First-principles data

Formula & Symmetry & Theory & Density of states within about 0.2 eV of the Fermi level [states/eV per atom] \\
\hline
ordered In$_{0.25}$Al$_{0.75}$As & I4/mmm & PBEsol & 0.488 \\